PBE+D3(BJ) run on Ta3NbSe8 [P-6m2], I_Se defect (site 3 of 4), 12.5% I substitution finished: near-Fermi-level density of states (DOS, window half-width ≈ 0.4 eV) = 0.432 states/eV per atom
DFT (PBE) run on InAl3N3As [P3m1], under +3% of biaxial strain in the (0001) plane (on the ordered crystal's own axes) finished: near-Fermi-level density of states (DOS, window half-width ≈ 0.4 eV) = 0.089 states/eV per atom
SCAN run on HfSc5FeSb2 [Amm2] finished: near-Fermi-level density of states (DOS, window half-width ≈ 0.4 eV) = 0.912 states/eV per atom, enthalpy of mixing ΔH_mix from the P-62m end members Sc6FeSb2 and Hf6FeSb2 = 37.71 meV/atom
DFT (PBE) run on anti-CdI2-type Ti2O [P-3m1], W_Ti defect, 25% W substitution finished: near-Fermi-level density of states (DOS, window half-width ≈ 0.4 eV) = 0.591 states/eV per atom
DFT (PBEsol) run on Ag6ZnSn [Pmm2], neutral Sn vacancy, 32-atom cell finished: near-Fermi-level density of states (DOS, window half-width ≈ 0.4 eV) = 0.292 states/eV per atom
DFT-LDA run on Ti3Rh5 [Pbam] (remark: doubtful: the average over energy may be far from the value at the Fermi level itself, and can even change the other way) finished: near-Fermi-level density of states (DOS, window half-width ≈ 0.4 eV) = 0.543 states/eV per atom
DFT (PBEsol) run on FeCr2S4 [I4_1/amd], Ti_Cr defect, on 1 of 8 sublattice sites finished: near-Fermi-level density of states (DOS, window half-width ≈ 0.4 eV) = 0.605 states/eV per atom, spin polarization around the Fermi energy = 61.77 %, net spin magnetization integrated over the cell = 5.904 μ_B, largest atomic spin magnetic moment = 2.569 μ_B
r2SCAN meta-GGA run on MoReS2Te2 [Imm2], In substituting for Mo, 1 in 4 finished: near-Fermi-level density of states (DOS, window half-width ≈ 0.4 eV) = 0.379 states/eV per atom
DFT (PBE) run on Fe4STe3 [Fmm2] finished: near-Fermi-level density of states (DOS, window half-width ≈ 0.4 eV) = 0.777 states/eV per atom, spin polarization around the Fermi energy = 2.32 %, largest atomic spin magnetic moment = 1.808 μ_B
DFT-LDA run on TiSi [Cmmm] finished: near-Fermi-level density of states (DOS, window half-width ≈ 0.4 eV) = 0.626 states/eV per atom
r2SCAN+D3(BJ) run on HfTi4N5 [R-3m], C_N defect (site 2 of 3), on 1 of 20 sublattice sites finished: near-Fermi-level density of states (DOS, window half-width ≈ 0.4 eV) = 0.374 states/eV per atom
PBE+rVV10L run on HfZr2N3 [I4/mmm], P_N defect (next to 1 Hf and 5 Zr), on 1 of 15 sublattice sites finished: near-Fermi-level density of states (DOS, window half-width ≈ 0.4 eV) = 0.319 states/eV per atom
AM05 run on Sn2Si3Ge5 [Cm], In_Sn defect (site 2 of 2), on 1 of 6 sublattice sites finished: near-Fermi-level density of states (DOS, window half-width ≈ 0.4 eV) = 0.108 states/eV per atom
DFT-LDA run on Zr6P2O [C2/m], neutral P vacancy, 27-atom cell finished: near-Fermi-level density of states (DOS, window half-width ≈ 0.4 eV) = 0.743 states/eV per atom
DFT (PBEsol) run on CsCl-type CoSi [Pm-3m] (remark: doubtful: the average over energy may be far from the value at the Fermi level itself, and can even change the other way) finished: near-Fermi-level density of states (DOS, window half-width ≈ 0.4 eV) = 0.684 states/eV per atom, spin polarization around the Fermi energy = -34.30 %
r2SCAN meta-GGA run on fluorite-type PtAl2 [Fm-3m], neutral Al-on-Pt antisite, 48-atom cell finished: near-Fermi-level density of states (DOS, window half-width ≈ 0.4 eV) = 0.354 states/eV per atom
DFT (PBE) run on MnCoNi6 [P4/mmm] finished: near-Fermi-level density of states (DOS, window half-width ≈ 0.4 eV) = 1.193 states/eV per atom, spin polarization around the Fermi energy = -50.21 %, largest atomic spin magnetic moment = 3.361 μ_B
r2SCAN+D3(BJ) run on PtSeS [P3m1], neutral V_Pt defect (next to 6 S), 36-atom supercell finished: near-Fermi-level density of states (DOS, window half-width ≈ 0.4 eV) = 0.316 states/eV per atom
r2SCAN meta-GGA run on Hf5ZrN6 [P-6m2], B_N defect (site 1 of 3), 16.7% B substitution finished: near-Fermi-level density of states (DOS, window half-width ≈ 0.4 eV) = 0.323 states/eV per atom
DFT (PBEsol) run on Ga3AsSb2 [P3m1], Zn_Ga defect (next to 3 As and 1 Sb), on 1 of 12 sublattice sites finished: near-Fermi-level density of states (DOS, window half-width ≈ 0.4 eV) = 0.139 states/eV per atom
r2SCAN+rVV10 run on TaWSSe3 [P3m1] (remark: doubtful) finished: near-Fermi-level density of states (DOS, window half-width ≈ 0.4 eV) = 0.365 states/eV per atom
PBE+D3(BJ) run on Ga3AlN2P2 [P3m1], C_N defect (next to 1 Al and 3 Ga), on 1 of 8 sublattice sites finished: near-Fermi-level density of states (DOS, window half-width ≈ 0.4 eV) = 0.100 states/eV per atom
DFT (PBE) run on MoTaTe4 [P-6m2], neutral Te_i defect, 24-atom supercell finished: near-Fermi-level density of states (DOS, window half-width ≈ 0.4 eV) = 0.306 states/eV per atom
optB88-vdW run on NiAl3 [Pnma], Ga_Al defect (9-fold site), 4.17% Ga substitution finished: near-Fermi-level density of states (DOS, window half-width ≈ 0.4 eV) = 0.291 states/eV per atom
revTPSS run on Ge7C [P3m1] finished: near-Fermi-level density of states (DOS, window half-width ≈ 0.4 eV) = 0.134 states/eV per atom
DFT (PBEsol) run on Ti2SiGe [P-6m2], As_Ge defect, 12.5% As substitution (remark: doubtful: the average over energy may be far from the value at the Fermi level itself, and can even change the other way) finished: near-Fermi-level density of states (DOS, window half-width ≈ 0.4 eV) = 0.606 states/eV per atom
LAK run on ZrTi3N4 [Pm-3m], neutral Ti vacancy, 32-atom cell finished: near-Fermi-level density of states (DOS, window half-width ≈ 0.4 eV) = 0.410 states/eV per atom
r2SCAN meta-GGA run on Ti4NiAl11 [P4mm] finished: near-Fermi-level density of states (DOS, window half-width ≈ 0.4 eV) = 0.428 states/eV per atom, spin polarization around the Fermi energy = -3.69 %, largest atomic spin magnetic moment = 0.653 μ_B
GFN1-xTB (tight binding) run on TiMoS2Se2 [P3m1], Sb_Se defect (next to 3 Ti), on 1 of 8 sublattice sites (remark: doubtful: it relaxed to a cell whose proportions differ from the given one's by over 8%) finished: near-Fermi-level density of states (DOS, window half-width ≈ 0.4 eV) = 0.551 states/eV per atom
DFT (PBEsol) run on InCu3O2 [R-3m], Pb substituting for Cu, 16.7% Pb (remark: doubtful) finished: near-Fermi-level density of states (DOS, window half-width ≈ 0.4 eV) = 0.222 states/eV per atom
DFT (PBE) run on Fe4CoNi3 [Cmmm], neutral Ni-on-Fe antisite, 32-atom cell finished: near-Fermi-level density of states (DOS, window half-width ≈ 0.4 eV) = 0.904 states/eV per atom, spin polarization around the Fermi energy = -46.24 %, net spin magnetization integrated over the cell = 53.8 μ_B, largest atomic spin magnetic moment = 2.695 μ_B
BLYP run on W2CuAl5 [Cmmm], Cr_W defect (next to 12 Al), 12.5% Cr doping, +1.6% biaxial strain in the (110) plane finished: near-Fermi-level density of states (DOS, window half-width ≈ 0.4 eV) = 0.223 states/eV per atom, spin polarization around the Fermi energy = 15.97 %, net spin magnetization integrated over the cell = 0.515 μ_B, largest atomic spin magnetic moment = 0.766 μ_B